1. Cr₅Ge₃ (I4/mcm, no. 140), dilute In dopant: r2SCAN meta-GGA (remark: it replaces Ge) heat of solution at saturation 0.65 eV, change of volume 11.0 Å³ per solute atom
2. Sc₅S₆ (C2/m, no. 12), dilute Ga dopant: r2SCAN meta-GGA (remark: it replaces S) heat of solution at saturation 1.23 eV, change of volume 6.4 Å³ per solute atom
3. ZrSnTe (P4/nmm), dilute Si solute: r2SCAN meta-GGA (remark: it replaces Sn) heat of solution at saturation 0.42 eV, change of volume -10.6 Å³ per solute atom
4. Hf5TaC6 (C2/m), dilute Al solute: r2SCAN meta-GGA (remark: it replaces Hf) heat of solution at saturation 1.71 eV, change of volume -4.1 Å³ per solute atom
5. U₂Co₂₁B₆ (Fm3̄m, no. 225), dilute Te dopant: r2SCAN meta-GGA (remark: it replaces U) heat of solution at saturation 2.30 eV, change of volume 0.7 Å³ per solute atom
6. fluorite-type CoSi₂, dilute B_{Si}: r2SCAN meta-GGA heat of solution at saturation 1.85 eV, change of volume -5.7 Å³ per solute atom
7. Hf₂AlSi₂ (Immm, no. 71), dilute Pd dopant: r2SCAN meta-GGA (remark: it replaces Al) heat of solution at saturation 0.14 eV, change of volume -0.5 Å³ per solute atom
8. AlB2-type ZrB₂, dilute La_{Zr}: r2SCAN meta-GGA heat of solution at saturation 2.56 eV, change of volume 11.7 Å³ per solute atom
9. Sc₃In (Pm3̄m, no. 221), dilute As dopant: r2SCAN meta-GGA (remark: it replaces In) heat of solution at saturation 1.18 eV, change of volume -9.7 Å³ per solute atom
10. Mo₅Ge₃ (I4/mcm, no. 140), dilute Ga dopant: r2SCAN meta-GGA (remark: it replaces Ge) heat of solution at saturation -0.25 eV, change of volume 0.0 Å³ per solute atom
11. Hf2Ga3 (Fdd2), dilute Sn solute: r2SCAN meta-GGA (remark: it replaces Ga) heat of solution at saturation 0.43 eV, change of volume 7.8 Å³ per solute atom
12. BaMg₂Ge₂ (I4/mmm, no. 139), dilute B_{Ge}: r2SCAN meta-GGA heat of solution at saturation 2.20 eV, change of volume -16.2 Å³ per solute atom
13. Ti3SiN (Cmcm), dilute Ca solute: r2SCAN meta-GGA (remark: it replaces Ti) heat of solution at saturation 2.52 eV, change of volume 10.0 Å³ per solute atom
14. Ca₂W₂N₅ (C2/m, no. 12), dilute O_{N}: r2SCAN meta-GGA heat of solution at saturation 1.24 eV, change of volume -1.3 Å³ per solute atom
15. Nb₃Si₂ (P4/mbm, no. 127), dilute Ca dopant: r2SCAN meta-GGA (remark: it replaces Nb) heat of solution at saturation 1.57 eV, change of volume 7.5 Å³ per solute atom
16. Zr5Sb3S (P63/mcm), dilute Cu solute: r2SCAN meta-GGA (remark: it replaces S) heat of solution at saturation 0.15 eV, change of volume -1.4 Å³ per solute atom
17. TaRhGe (Pnma), dilute Sr solute: r2SCAN meta-GGA (remark: it replaces Ta) heat of solution at saturation 2.96 eV, change of volume 12.2 Å³ per solute atom
18. MoTe₂ (P2₁/m, no. 11), dilute Cr dopant: r2SCAN+rVV10 (remark: it replaces Mo) heat of solution at saturation 0.76 eV, change of volume 1.3 Å³ per solute atom, solute moment 2.6 μB
19. Ti5Ge3 (P63/mcm), dilute Cu solute: r2SCAN meta-GGA (remark: it replaces Ge) heat of solution at saturation 0.34 eV, change of volume -1.9 Å³ per solute atom
20. η-AuSn₄ (Ccce, no. 68), dilute Al dopant: r2SCAN meta-GGA (remark: it replaces Sn) heat of solution at saturation 0.57 eV, change of volume -8.9 Å³ per solute atom
21. post-perovskite CaIrO₃, dilute Co dopant: r2SCAN meta-GGA (remark: it replaces Ir) heat of solution at saturation 0.50 eV, change of volume -6.0 Å³ per solute atom
22. hexagonal MoP, dilute Zr dopant: r2SCAN meta-GGA (remark: it replaces Mo) heat of solution at saturation 0.92 eV, change of volume 7.4 Å³ per solute atom
23. MnP-type NiSi, dilute P dopant: r2SCAN meta-GGA (remark: it replaces Si) heat of solution at saturation 0.18 eV, change of volume -0.1 Å³ per solute atom
24. Ti₄GeSi₃ (P2₁/m, no. 11), dilute Ta dopant: r2SCAN meta-GGA (remark: it replaces Ti) heat of solution at saturation 0.11 eV, change of volume 0.3 Å³ per solute atom
25. Mo3S4 (R-3), dilute Al solute: r2SCAN meta-GGA (remark: it replaces Mo) heat of solution at saturation 1.74 eV, change of volume 3.6 Å³ per solute atom
26. ZrSi2-type HfSi₂, dilute P dopant: r2SCAN meta-GGA (remark: it replaces Si) heat of solution at saturation 1.18 eV, change of volume -1.3 Å³ per solute atom
27. HfMnSb₂ (P3̄m1, no. 164), dilute Te dopant: r2SCAN meta-GGA (remark: it replaces Sb) heat of solution at saturation 0.30 eV, change of volume 2.4 Å³ per solute atom
28. half-Heusler ZrNiBi, dilute Si dopant: r2SCAN meta-GGA (remark: it replaces Bi) heat of solution at saturation 0.01 eV, change of volume -11.6 Å³ per solute atom
29. L12 CoPt₃, dilute Mo dopant: r2SCAN meta-GGA (remark: it replaces Co) heat of solution at saturation 0.07 eV, change of volume 3.4 Å³ per solute atom, solute moment 0.1 μB
30. ScTi2N3 (Immm), dilute O solute on N's site: r2SCAN meta-GGA heat of solution at saturation 0.82 eV, change of volume 0.7 Å³ per solute atom
31. Ta5N6 (P63/mcm), dilute Nb solute on Ta's site: r2SCAN meta-GGA heat of solution at saturation -0.08 eV, change of volume 0.2 Å³ per solute atom
32. V2GaC (P63/mmc), dilute Au solute: r2SCAN meta-GGA (remark: it replaces Ga) heat of solution at saturation 0.07 eV, change of volume 3.5 Å³ per solute atom